{"formula": "bare Mo(110)", "case": "inhibitor layer of (diethylamino)trimethylsilane (bound by SiMe3(NEt2) → C4H10N* + SiC3H9*), 1.54 nm² cell, 0.7 molecules per nm²", "xc": "r2SCAN+rVV10", "fraction of surface area covered by the molecules' vdW spheres": 0.41, "maximum opening diameter [angstrom]": 7.2, "mean z_top of the molecules above the surface [angstrom]": 4.5}
{"formula": "methylated a-SiO2 (SiOCH model) with 2.8 Si-CH3 and 1.4 OH per nm²", "case": "full inhibitor layer of trimethoxy(phenyl)silane (bound by SiPh(OMe)3 + H* → SiC8H11O2* + CH4O), in-plane cell area 1.45 nm², areal density of 0.7 molecules/nm²", "xc": "r2SCAN+rVV10", "remark": "another form might fill its gaps; one patch of a glass that a learned potential made; the slab may have a lower form; this layer may not form", "fraction of surface area covered by the molecules' vdW spheres": 0.33, "maximum opening diameter [angstrom]": 7.8, "mean z_top of the molecules above the surface [angstrom]": 3.8}
{"formula": "amorphous HfO2 with 6.7 OH per nm²", "case": "inhibitor layer of tris(dimethylamino)(methyl)silane (bound by SiMe(NMe2)3 + H* → SiC5H15N2* + C2H7N), 1.19 nm² cell, 0.8 molecules per nm²", "xc": "r2SCAN+rVV10", "remark": "one patch of a glass that a learned potential made; this layer may not form", "fraction of surface area covered by the molecules' vdW spheres": 0.39, "maximum opening diameter [angstrom]": 7.4, "mean z_top of the molecules above the surface [angstrom]": 4.1}